DFT results

Task: estimate the DFT (r2SCAN) result for an In atom (bonded to 6 O; 3.48 Å from the defect) at an O vacancy (charge +2; the missing O was bonded to 1 In, 1 Ga and 1 Zn; nearest metals Ga at 2.1 Å, In at 2.5 Å, Zn at 2.5 Å, In at 3.3 Å and Ga at 3.4 Å) in low-density amorphous structure of InGaZnO4 at 4.75 grams per cubic centimetre (remark: such values missed their lab check, which had only other elements; a learned potential made the glass).
Answer: quadrupole coupling C_Q of ¹¹⁵In -141 MHz and field-gradient asymmetry η 0.34

Q: What does LAK on r²SCAN geometries give for an In atom (with a share of the trapped electrons; neighbours O at 2.12, 2.21, 2.22, 2.23 and 2.23 Å; nearest metal Zn at 2.91 Å; 2.06 Å from the defect) at an O vacancy (charge 0; the missing O was bonded to 2 In and 1 Zn; nearest metals In at 1.4 Å, In at 2.1 Å, Zn at 2.2 Å, In at 3.2 Å and Zn at 3.3 Å) in amorphous InGaZnO_x (In/Ga/Zn molar ratio 5/1/3) (remark: such values missed their lab check, which had only other elements; a learned potential made the glass; the sign means little, as η is near 1)?
A: The quadrupole coupling C_Q of ¹¹⁵In is 92 MHz and the field-gradient asymmetry η is 0.74.

Task: estimate the DFT (r2SCAN) result for an In atom (bonded to 5 O; to 6 O without the defect; 3.44 Å from the defect) at interstitial H (charge +1; as a hydroxyl; nearest metals In at 2.4 Å, In at 2.4 Å, In at 2.8 Å, In at 2.9 Å and In at 3.3 Å) in amorphous In2O3 (a-In2O3) (remark: such values missed their lab check, which had only other elements; a learned potential made the glass).
Answer: quadrupole coupling C_Q of ¹¹⁵In 362 MHz and field-gradient asymmetry η 0.80

Task: estimate the HSE06 on r²SCAN geometries result for an In atom (bonded to 6 O at 2.12 to 2.31 Å) in amorphous In-Ga-Zn oxide (In:Ga:Zn = 4:1:1) (defect-free, quenched sample 2) (remark: such values missed their lab check, which had only other elements; a learned potential made the glass).
Answer: quadrupole coupling C_Q of ¹¹⁵In -198 MHz